DFT results

r2SCAN+rVV10 run on FrAuH2 (space group R-3m) finished: basal-plane hole effective mass = 1.1 m0, m*h,∥c = 3.6 m0
r2SCAN run on Y2RhIr3Ge4 (space group P-4m2) finished: occupation n_4s per Ge atom = 1.3, centre of gravity of the occupied Ge 4s states with respect to the Fermi energy = -9.62 eV, occupation n_4p per Ge atom = 2.8, centre of gravity of the occupied Ge 4p states with respect to the Fermi energy = -4.10 eV
r2SCAN run on MoFeRhPt (space group I-4m2) finished: interband part of Im ε(ω) at a photon energy of 0.5 eV = 37, interband part of Im ε(ω) at a photon energy of 0.75 eV = 31, interband part of Im ε(ω) at a photon energy of 1 eV = 36, interband part of Im ε(ω) at a photon energy of 1.25 eV = 43, interband part of Im ε(ω) at a photon energy of 1.5 eV = 44, interband part of Im ε(ω) at a photon energy of 2 eV = 37
r2SCAN run on Sr4GaSn (space group C2/c) finished: V/N = 40.5 Å³ per atom
r2SCAN run on BaPd2SbP (space group I4/mmm) finished: incompressibility = 77 GPa
r2SCAN run on Ni2RhCu (space group P4/mmm) finished: bare intraband plasma frequency ħω_p = 6.24 eV, smallest principal Drude plasma energy ħω_p = 5.83 eV, plasmonic quality factor −ε1/ε2 at 633 nm = 0.80, total solar absorptance of an opaque surface = 26 %, daylight transmission at 10 nm thickness = 19 %, width of the hyperbolic frequency range = 0.00 eV
r2SCAN+rVV10 run on CsCu2PuCl8 (space group P-3m1) finished: E_f = -1.50 eV/atom
r2SCAN run on BeSnAsP (space group I212121) finished: mh* (∥ a) = 0.25 m0, effective mass of holes in the b direction = 0.37 m0, m*h,∥c = 0.39 m0